{"compound": "RhAl", "space_group": "Pm-3m, No. 221", "system": "vacancy-mediated scandium diffusion, on the Al sublattice, in a pair with one Al vacancy", "method": "optB86b-vdW on r2SCAN geometries", "remark": "not checked against measurements; activation energies built on it missed their lab check", "migration barrier (in all three dimensions) [eV]": 2.17, "top of the highest hop in which the guest moves (above the lowest guest-vacancy pair) [eV]": 2.17}
{"compound": "In-Ga-Zn oxide (amorphous, 3:1:1 metal atomic ratio)", "system": "O atom (bonded to 1 In, 1 Ga and 2 Zn; 2.56 Å from the defect) at an O vacancy holding one H (charge -1; as H on metal; the missing O was bonded to 2 In and 2 Zn; nearest metals Zn at 1.9 Å, In at 2.2 Å, In at 2.3 Å, Zn at 2.3 Å and Zn at 3.0 Å)", "method": "r²SCAN", "remark": "not checked against measurements; a learned potential made the glass; it may ionize in a larger cell; metals trap two of the electrons, and in HSE06 such forms are almost never as stable as charge +1; without the cell's charged background, about 0.2 eV higher per unit of positive charge; with the core hole its sign may differ", "initial-state O 1s binding-energy shift (relative to its element's mean in the defect-free film) [eV]": 0.62, "initial-state O 1s binding-energy shift (relative to the same atom without the defect) [eV]": 0.27}
{"compound": "fluorinated monoclinic HfO2(-111), with 18.3 F per nm²", "system": "surface Hf atom (bonded to 4 F and 4 O; 2.2 Å below the adsorbate-free surface's top heavy atom) beside intact adsorbed MoF6, coverage 0.76 per nm²", "method": "r2SCAN ΔSCF on r2SCAN+rVV10 geometries", "remark": "its lab check passed, but had no case like this; the surface is metastable, as it has a lower form; its calibration, in a metal, may not carry over; a bond of the surface opens; less sure for a transition metal in a compound", "core-level Hf 4f7/2 binding energy (from the vacuum level of the adsorbate-free surface, calibrated to one measured line) [eV]": 24.82}
{"compound": "bare TiC(100) surface", "system": "ordered monolayer of the thiol C8H18S (R-SH → RS* + ½ H2, R = octyl), 3.57 molecules per square nanometre, with 1 in the computational cell", "method": "BEEF-vdW on rev-vdW-DF2 geometries", "remark": "this kind of calculation missed its lab check; such changes were mostly too negative", "change in work function on coating [eV]": -1.69}
{"compound": "In-Ga-Zn oxide (amorphous, 2:1:1 metal atomic ratio)", "system": "In atom (bonded to 5 O at 2.05 to 2.16 Å), pristine, quenched model 8", "method": "LAK on r2SCAN geometries", "remark": "such values missed their lab check, which had only other elements; a learned potential made the glass", "quadrupole coupling C_Q of ¹¹⁵In [MHz]": 201}
{"compound": "clean silicon (001) 2×1 surface under an equibiaxial in-plane strain of +3.0%", "system": "reaction Bi (second layer) + Si (top layer) → Bi (top layer) + Si (second layer) (direct exchange between the top two layers; the two bonded atoms swap places directly, with no adatom or vacancy to help), 2.51 nm² slab cell", "method": "RPBE//r2SCAN+rVV10", "remark": "not checked against measurements; a bare dimer is flat rather than buckled in some state; its electronic state is in doubt; on this stretched face a flat dimer may be lower", "activation barrier (largest rise from a minimum to a saddle) [eV]": 0.49, "reverse barrier (largest rise from a minimum to a saddle) [eV]": 1.63}
{"compound": "zircon-type ZrSiO4", "system": "hydrogen interstitial adjacent to an aluminum-for-silicon substitution (H_{i}–Al_{Si}), charge +1, spin 1/2, about C1 symmetry, nucleus: Si with 4 O at 1.62 to 1.63 Å, 3.44 Å from the atom with the most spin", "method": "PBEsol on HSE06 geometries", "net spin on the atom (in its Voronoi cell) [electrons]": -0.001}
{"compound": "In-Ga-Zn oxide (amorphous, 1:4:1 metal atomic ratio)", "system": "O atom (bonded to 1 In and 2 Ga at 1.82 to 2.21 Å), pristine, quenched model 8", "method": "LAK on r2SCAN geometries", "remark": "such values missed their lab check; a learned potential made the glass", "quadrupole coupling C_Q of ¹⁷O [MHz]": 4.62}